Computed values

Tl$_3$AsS$_4$ fangite by HSE06 hybrid DFT → calculated lowest direct bandgap 2.75 eV [observed: band gap 1.8 eV]